## gaseous Si(OMe)3(OiPr)
PBE0-D3(BJ) results
smallest Si-O interatomic distance, central atom to ligand: 1.622 Å
longest silicon-oxygen distance from centre to ligand: 1.625 Å
IAO atomic charge at the Si center: 1.82 e
Bader charge of the central Si atom: 3.27 e

## reaction Si2H6* → 2 SiH3* on Si-terminated C54-TiSi2(111)
r2SCAN+rVV10//rev-vdW-DF2 results
remark: not checked against measurements
energy change of the surface reaction, each species adsorbed on its own: -0.37 eV

## atomic hydrogen incorporated interstitially just below the (111)-oriented Ir surface, H areal density 1.7 nm⁻², energetically preferred site between 2.15 and 4.3 Å deep
RPBE on rescaled rev-vdW-DF2 geometries results
remark: the same calculation in rev-vdW-DF2 missed its lab check on pure metals
reaction energy ΔE for 1/2 H2(g) → absorbed H (ΔE < 0 exothermic): 1.11 eV
energy difference ΔE with respect to H at the surface adsorption site: 1.47 eV

## α-cristobalite SiO2(101) slab with single (Q3) silanols at a coverage of 4.9 nm⁻², O atom (in C6H20HfN3O3Zr; bonded to Zr and Hf) of the adsorbed product of the step Zr-O-H* + Hf(NMe2)4 → Zr-O-Hf(NMe2)3* + HNMe2 (earlier: ZrCl4 binds at O-H and loses Cl as HCl, then H2O replaces the grafted group's Cl with OH, releasing HCl (three times)), θ = 0.61 nm⁻²
HSE06 ΔSCF on r2SCAN+rVV10 geometries results
remark: its lab check passed, but had no case like this; the product may have lower forms
O 1s XPS peak position on a binding-energy scale zeroed at the adsorbate-free surface's vacuum level and calibrated with one measured line: 535.56 eV
O 1s binding energy shift relative to the substrate peak: -2.39 eV